First-principles data

At the transition-state theory with Eckart tunneling on ωB97M-V//ωB97X-D3(BJ) level, SiH₂I₂ + Zn(C₂H₅)₂ → SiHI₂CH₂CH₃ + ZnH(C₂H₅) (gas-phase ligand exchange) (remark: not checked against measurements) shows a log10 k at 100 °C (high-pressure limit, k in cm³ molecule⁻¹ s⁻¹) of -31.8, a log10 k at 200 °C (high-pressure limit, k in cm³ molecule⁻¹ s⁻¹) of -28.3, a log10 k at 300 °C (high-pressure limit, k in cm³ molecule⁻¹ s⁻¹) of -26.0 and a log10 k at 400 °C (high-pressure limit, k in cm³ molecule⁻¹ s⁻¹) of -24.4.
According to transition-state theory with Eckart tunneling on ωB97M-V//ωB97X-D3(BJ), the gas-phase protolysis Ru(EtCp)(dmpd) + N2H4 → Ru(NH2NH)(EtCp) + Hdmpd (Hdmpd: 2,4-dimethyl-1,3-pentadiene, dmpd: 2,4-dimethylpentadienyl) (remark: this method missed its lab check on rates) has a log10 k at 100 °C (high-pressure limit, k in cm³ molecule⁻¹ s⁻¹) of -28.2, a log10 k at 200 °C (high-pressure limit, k in cm³ molecule⁻¹ s⁻¹) of -25.3, a log10 k at 300 °C (high-pressure limit, k in cm³ molecule⁻¹ s⁻¹) of -23.5 and a log10 k at 400 °C (high-pressure limit, k in cm³ molecule⁻¹ s⁻¹) of -22.2.
At the transition-state theory with Eckart tunneling on PBE0-D3(BJ)//ωB97X-D3(BJ) level, the gas-phase ligand exchange NiCp2 + Al(CH3)3 → Ni(CH3)Cp + Al(CH3)2Cp (remark: not checked against measurements; one step's saddle wasn't found in DFT) shows a log10 k at 100 °C (high-pressure limit, k in cm³ molecule⁻¹ s⁻¹) of -22.1, a log10 k at 200 °C (high-pressure limit, k in cm³ molecule⁻¹ s⁻¹) of -19.1, a log10 k at 300 °C (high-pressure limit, k in cm³ molecule⁻¹ s⁻¹) of -17.7 and a log10 k at 400 °C (high-pressure limit, k in cm³ molecule⁻¹ s⁻¹) of -17.1.
According to transition-state theory with Eckart tunneling on r2SCAN-D4//ωB97X-D3(BJ), the gas-phase silylation Mo((CH3)3CN)2(N(CH3)2)2 + SiH4 → Mo((CH3)3CN)2(N(CH3)2)(SiH3) + HN(CH3)2 (remark: not checked against measurements) has a log10 k at 100 °C (high-pressure limit, k in cm³ molecule⁻¹ s⁻¹) of -31.3, a log10 k at 200 °C (high-pressure limit, k in cm³ molecule⁻¹ s⁻¹) of -27.6, a log10 k at 300 °C (high-pressure limit, k in cm³ molecule⁻¹ s⁻¹) of -25.1 and a log10 k at 400 °C (high-pressure limit, k in cm³ molecule⁻¹ s⁻¹) of -23.4.
At the transition-state theory with Eckart tunneling on PBE0-D3(BJ)//ωB97X-D3(BJ) level, the gas-phase ligand exchange Ir(acac)(CO)2 + SiH3N(CH3)2 → Ir(N(CH3)2)(CO)2 + SiH3OC(CH3)(CHC(CH3)(O)) (acac: acetylacetonate) (remark: not checked against measurements; a far lower saddle may exist) shows a log10 k at 100 °C (high-pressure limit, k in cm³ molecule⁻¹ s⁻¹) of -27.5, a log10 k at 200 °C (high-pressure limit, k in cm³ molecule⁻¹ s⁻¹) of -25.0, a log10 k at 300 °C (high-pressure limit, k in cm³ molecule⁻¹ s⁻¹) of -23.4 and a log10 k at 400 °C (high-pressure limit, k in cm³ molecule⁻¹ s⁻¹) of -22.3.
At the transition-state theory with Eckart tunneling on PBE0-D3(BJ)//ωB97X-D3(BJ) level, the gas-phase reaction CH3CH2OH + Si(OH)(OSiH3)3 → H2O + Si(OSiH3)3(OCH2CH3) (second reactant: a molecular model of a lone silanol; surface modeled: silica) (remark: not checked against measurements) shows a log10 k at 100 °C (high-pressure limit, k in cm³ molecule⁻¹ s⁻¹) of -27.1, a log10 k at 200 °C (high-pressure limit, k in cm³ molecule⁻¹ s⁻¹) of -25.1, a log10 k at 300 °C (high-pressure limit, k in cm³ molecule⁻¹ s⁻¹) of -23.6 and a log10 k at 400 °C (high-pressure limit, k in cm³ molecule⁻¹ s⁻¹) of -22.6.
At the transition-state theory with Eckart tunneling on ωB97M-V//ωB97X-D3(BJ) level, the gas-phase reaction Si(OCH3)3(CH2CH2CH3) + HOSiH2OSiH2OH → Si(OCH3)2(CH2CH2CH3)(OSiH2OSiH2OH) + CH3OH (path: proton relay through the neighboring OH; second reactant: a molecular model of a pair of neighbouring silanols; surface modeled: silica) (remark: not checked against measurements; the direct proton transfer may be lower) shows a log10 k at 100 °C (high-pressure limit, k in cm³ molecule⁻¹ s⁻¹) of -29.3, a log10 k at 200 °C (high-pressure limit, k in cm³ molecule⁻¹ s⁻¹) of -27.2, a log10 k at 300 °C (high-pressure limit, k in cm³ molecule⁻¹ s⁻¹) of -25.7 and a log10 k at 400 °C (high-pressure limit, k in cm³ molecule⁻¹ s⁻¹) of -24.6.
At the transition-state theory with Eckart tunneling on PW6B95-D3(BJ)//ωB97X-D3(BJ) level, RhCl₃ + Al(C₂H₅)₃ → Rh(C₂H₅)Cl₂ + Al(C₂H₅)₂Cl (gas-phase ligand exchange) (remark: not checked against measurements; in ωB97M-V at 300 °C it's limited by collisions, so only an upper bound; a ground state's spin is unsure; overstated, as the saddle lies below the reactants; the pair may be trapped as a complex) shows a log10 k at 100 °C (high-pressure limit, k in cm³ molecule⁻¹ s⁻¹) of -9.6, a log10 k at 200 °C (high-pressure limit, k in cm³ molecule⁻¹ s⁻¹) of -9.5, a log10 k at 300 °C (high-pressure limit, k in cm³ molecule⁻¹ s⁻¹) of -9.5 and a log10 k at 400 °C (high-pressure limit, k in cm³ molecule⁻¹ s⁻¹) of -9.5.
At the transition-state theory with Eckart tunneling on CCSD(T)//ωB97X-D3(BJ) level, the gas-phase abstraction In(CH3)3 + CH3 → In(CH2)(CH3)2 + CH4 (remark: this method's rates of abstraction were about tenfold off measurements; its basis overbinds saddles with such heavy atoms, so the barrier is probably too low) shows a log10 k at 100 °C (high-pressure limit, k in cm³ molecule⁻¹ s⁻¹) of -19.3, a log10 k at 200 °C (high-pressure limit, k in cm³ molecule⁻¹ s⁻¹) of -18.1, a log10 k at 300 °C (high-pressure limit, k in cm³ molecule⁻¹ s⁻¹) of -17.3 and a log10 k at 400 °C (high-pressure limit, k in cm³ molecule⁻¹ s⁻¹) of -16.6.
At the transition-state theory with Eckart tunneling on PW6B95-D3(BJ)//ωB97X-D3(BJ) level, the gas-phase reaction Hf(MeCp)2(CH3)2 + HOSiH2OSiH2OH → Hf(OSiH2OSiH2OH)(MeCp)(CH3)2 + MeCpH (path: direct proton transfer from the second OH; second reactant: a molecular model of a pair of neighbouring silanols; surface modeled: silica; MeCpH: 1-methylcyclopentadiene) (remark: not checked against measurements; part of the path wasn't followed, so the barrier may be higher) shows a log10 k at 100 °C (high-pressure limit, k in cm³ molecule⁻¹ s⁻¹) of -27.1, a log10 k at 200 °C (high-pressure limit, k in cm³ molecule⁻¹ s⁻¹) of -25.1, a log10 k at 300 °C (high-pressure limit, k in cm³ molecule⁻¹ s⁻¹) of -23.8 and a log10 k at 400 °C (high-pressure limit, k in cm³ molecule⁻¹ s⁻¹) of -22.8.
At the transition-state theory with Eckart tunneling on PBE0-D3(BJ)//ωB97X-D3(BJ) level, the gas-phase protolysis SiH2Cl2 + (CH3)2NNH2 → SiHCl2NHN(CH3)2 + H2 (remark: the same calculation in ωB97M-V missed its lab check on rates) shows a log10 k at 100 °C (high-pressure limit, k in cm³ molecule⁻¹ s⁻¹) of -32.3, a log10 k at 200 °C (high-pressure limit, k in cm³ molecule⁻¹ s⁻¹) of -28.9, a log10 k at 300 °C (high-pressure limit, k in cm³ molecule⁻¹ s⁻¹) of -26.5 and a log10 k at 400 °C (high-pressure limit, k in cm³ molecule⁻¹ s⁻¹) of -24.9.
According to transition-state theory with Eckart tunneling on PBE0-D3(BJ)//ωB97X-D3(BJ), the gas-phase reaction HCl + SiH(OSiH3)3 → H2 + SiCl(OSiH3)3 (second reactant: a molecular model of a hydride; surface modeled: silica) (remark: not checked against measurements) has a log10 k at 100 °C (high-pressure limit, k in cm³ molecule⁻¹ s⁻¹) of -30.7, a log10 k at 200 °C (high-pressure limit, k in cm³ molecule⁻¹ s⁻¹) of -27.0, a log10 k at 300 °C (high-pressure limit, k in cm³ molecule⁻¹ s⁻¹) of -24.6 and a log10 k at 400 °C (high-pressure limit, k in cm³ molecule⁻¹ s⁻¹) of -22.8.
At the transition-state theory with Eckart tunneling on PBE0-D3(BJ)//ωB97X-D3(BJ) level, the vapor-phase conversion of IrH(CO)₃ into IrH₂(OH)(CO)₃ via H₂O oxidative addition (remark: the same calculation in ωB97M-V missed its lab check on rates; may be far slower at low pressure) shows a log10 k at 100 °C (high-pressure limit, k in cm³ molecule⁻¹ s⁻¹) of -32.1, a log10 k at 200 °C (high-pressure limit, k in cm³ molecule⁻¹ s⁻¹) of -28.3, a log10 k at 300 °C (high-pressure limit, k in cm³ molecule⁻¹ s⁻¹) of -25.7 and a log10 k at 400 °C (high-pressure limit, k in cm³ molecule⁻¹ s⁻¹) of -23.8.
According to transition-state theory with Eckart tunneling on PW6B95-D3(BJ)//ωB97X-D3(BJ), the gas-phase abstraction Rh(cod)Cp + OH → Rh(cyclo[CH2CH2CHCHCH2CHCHCH])Cp + H2O (cod: 1,5-cyclooctadiene) (remark: not checked against measurements) has a log10 k at 100 °C (high-pressure limit, k in cm³ molecule⁻¹ s⁻¹) of -13.0, a log10 k at 200 °C (high-pressure limit, k in cm³ molecule⁻¹ s⁻¹) of -13.0, a log10 k at 300 °C (high-pressure limit, k in cm³ molecule⁻¹ s⁻¹) of -13.0 and a log10 k at 400 °C (high-pressure limit, k in cm³ molecule⁻¹ s⁻¹) of -12.9.
At the transition-state theory with Eckart tunneling on CCSD(T)//ωB97X-D3(BJ) level, MoOF₄ + CH₃OH → MoO(CH₃O)F₃ + HF (gas-phase protonolysis) (remark: the same calculation in ωB97M-V missed its lab check on rates; its basis overbinds saddles with such heavy atoms, so the barrier is probably too low) shows a log10 k at 100 °C (high-pressure limit, k in cm³ molecule⁻¹ s⁻¹) of -14.3, a log10 k at 200 °C (high-pressure limit, k in cm³ molecule⁻¹ s⁻¹) of -14.2, a log10 k at 300 °C (high-pressure limit, k in cm³ molecule⁻¹ s⁻¹) of -14.1 and a log10 k at 400 °C (high-pressure limit, k in cm³ molecule⁻¹ s⁻¹) of -14.0.
At the transition-state theory with Eckart tunneling on ωB97M-V//ωB97X-D3(BJ) level, the gas-phase reaction SiCl3(CH2CH2CH3) + Si(NH2)4 → Si(NH2)3(NHSiCl2(CH2CH2CH3)) + HCl (second reactant: a molecular model of an amino group; surface modeled: silicon nitride) (remark: not checked against measurements) shows a log10 k at 100 °C (high-pressure limit, k in cm³ molecule⁻¹ s⁻¹) of -19.5, a log10 k at 200 °C (high-pressure limit, k in cm³ molecule⁻¹ s⁻¹) of -18.7, a log10 k at 300 °C (high-pressure limit, k in cm³ molecule⁻¹ s⁻¹) of -18.2 and a log10 k at 400 °C (high-pressure limit, k in cm³ molecule⁻¹ s⁻¹) of -17.9.